{"formula": "SiHCl* → SiCl* + H* on Mo(110)", "xc": "RPBE//rev-vdW-DF2", "reaction barrier measured from the adsorbed reactant [eV]": 0.13}
{"formula": "reaction SiH2Cl2* → SiH2Cl* + Cl* on Si-terminated C54-TiSi2(111) precovered with 10.3 Cl per nm²", "case": "in-plane cell area 1.36 nm²", "xc": "RPBE//rev-vdW-DF2", "remark": "the surface itself rearranges; the layer rearranges into a lower form than its reference; an adsorbed state may be short-lived; the layer has a lower arrangement that the search missed; counts from the reactant's rearranged layer; may include a further rebuilding of the surface; only an estimate, as no saddle converged; the reactant is unbound in this method, so this means little", "reaction barrier measured from the adsorbed reactant [eV]": 4.10}
{"formula": "the reaction COOH* → CO2* + H* on Ru(10-15)", "xc": "RPBE//rev-vdW-DF2", "reaction barrier measured from the adsorbed reactant [eV]": 1.05}
{"formula": "the reaction H2O2* → OOH* + H* on Rh(111)", "xc": "r2SCAN+rVV10//rev-vdW-DF2", "remark": "the same calculation in rev-vdW-DF2 missed its lab check; only an estimate, as no saddle converged; the slab's lower magnetic state isn't used; further bonds break past the saddle", "reaction barrier measured from the adsorbed reactant [eV]": 0.42, "transition-state energy relative to the gas-phase reactant [eV]": -0.37}
{"formula": "SiBrI(ads) → SiI(ads) + Br(ads) on hexagonal MoSi₂(101̄1) (Si termination)", "xc": "optB88-vdW//rev-vdW-DF2", "remark": "the same calculation in rev-vdW-DF2 missed its lab check; the surface itself rearranges", "reaction barrier measured from the adsorbed reactant [eV]": 0.28}